| formula | symmetry | system | method | remark | m_e* [m0] |
|---|---|---|---|---|---|
| monoclinic aluminium niobate | - | +3% biaxial strain in the (100) plane | optB86b-vdW | doubtful | 1.34 |
| Ba3AlAs3 | Cmce | - | DFT-PBE | - | 0.62 |
| monoclinic ordered Ge0.1Si0.9 | Cm | - | GFN1-xTB (tight binding) | doubtful | 0.37 |
| PbSnO2 | - | two-dimensional (2D) nanosheet, +2% uniaxial strain in its plane, at right angles to a shortest lattice vector, other dimensions held | MS2 | - | 0.48 |
| tetragonal YScAl2N4 | P4/mmm | - | DFT (LDA) | - | 0.25 |
| orthorhombic Mg3FeSi2O8 | Pmc2_1 | +2.25% uniaxial strain along [010] | DFT-r2SCAN | - | 2.74 |
| orthorhombic GaAl2PAs2 | Imm2 | - | DFT-PBE | doubtful | 0.22 |
| θ-aluminum oxide | C2/m | -1.6% biaxial strain in the (001) plane | DFT-PBEsol | - | 0.39 |
| monoclinic SrSnS2 | P2_1/c | - | r2SCAN+D3(BJ)-ATM | - | 0.38 |
| tetragonal KMgYN2 | P-4m2 | at 3 GPa | DFT-PBEsol | - | 0.33 |
| cubic CsLi2Sb | Fm-3m | - | SCAN | - | 0.38 |
| Ga3As2N | - | sheet | DFT-r2SCAN | - | 0.10 |
| rhombohedral YIn4N5 | R-3m | - | DFT-r2SCAN | - | 0.13 |
| Be2MgZn2O5 | Cm | +3% biaxial strain in the (001) plane | GLLB-SC | - | 0.43 |
| monoclinic ordered CdBiS2I0.5Br0.5 | Cm | +1.2% biaxial strain in the (001) plane | DFT-PBEsol | - | 0.29 |
| rhombohedral silver(I) nitrate (AgNO3) | R-3c | - | mBJ | - | 4.24 |